Computed values

HfSi2 (Cmcm), free-standing 1.82 nm thick (001) film, 10 atomic layers, 300 K, current along [100] | r2SCAN (remark: not checked against measurements) | ballistic conductance per width (Fermi level shifted by -0.2 eV) 7.70 G₀/nm | ballistic conductance per width (Fermi level shifted by -0.1 eV) 7.47 G₀/nm | ballistic conductance per width (Fermi level shifted by +0.1 eV) 5.10 G₀/nm | ballistic conductance per width (Fermi level shifted by +0.2 eV) 3.76 G₀/nm
AsNb (I4$_1$md, #109), freestanding (112) thin film (t = 1.13 nm), 10 atomic layers, unlike faces with the top one Nb-terminated, with 3.2 F atoms/nm² adsorbed in an ordered layer on the top face, 300 K, current along [1-10] | PBEsol on rescaled r2SCAN geometries (remark: not checked against measurements; functionals differ widely on its moments) | ballistic conductance per width 3.08 G₀/nm | ballistic conductance per cross-sectional area 0.213 ×10¹⁵ S/m² | ratio to the bulk's ballistic conductance per area 3.46 | ratio to the bulk's conductivity (at the same constant relaxation time) 1.35 | ratio to the clean film's ballistic conductance (along the same crystal direction) 0.866